At the hybrid DFT (HSE06) level, a (311)-oriented surface of L12 Pt$_3$In (4.8 Å thin film) (remark: doubtful: it includes the strain energy of another functional's geometry) shows a surface energy of 1.75 J/m2.
At the r2SCAN+SOC level, a (110)-oriented surface of ZrRhZnIn (F-43m) (4.6 Å thin film) (remark: doubtful: it includes the strain energy of another functional's geometry) shows a surface energy of 1.40 J/m2.
According to DFT-LDA, a (11-20)-oriented surface of MgCdZn$_2$Te$_4$ (R3m) (6.6 Å thin film) (remark: doubtful: it includes the strain energy of another functional's geometry) has a surface energy of 0.46 J/m2.
At the PET-OMat-S (machine-learned potential) level, a (110)-oriented surface of Mn$_3$Co$_5$Ni$_2$ (P4/mmm) (3.4 Å thin film) (remark: not the ground state) shows a surface energy of 2.24 J/m2.
At the DFT (r2SCAN) level, a (010)-oriented surface of CaPtSi (Pnma) (8.7 Å thin film) shows a surface energy of 1.07 J/m2.
At the PET-OMat-S (machine-learned potential) level, a (101)-oriented surface of Sc$_5$Ru$_4$Pt (P4/mmm) (6.2 Å thin film) shows a surface energy of 1.99 J/m2.
At the non-SCC DFTB (tight binding) level, a (110)-oriented surface of Si$_2$C (I4$_1$/amd) (6.9 Å thin film) shows a surface energy of 1.81 J/m2.
According to hybrid DFT (HSE06), a (11-20)-oriented surface of MnRhAs (P6$_3$mc) (4.0 Å thin film) (remark: doubtful: it includes the strain energy of another functional's geometry) has a surface energy of 1.13 J/m2.